DFT results

Task: estimate the HSE result for a F_S center in Ta2PdS6 (C2/m) (Wyck. 4i, x/a = 0.34, y/b = 0, z/c = 0.46).
Answer: transition level above valence band (+1/0) 0.29 eV and transition level below conduction band (+1/0) 0.02 eV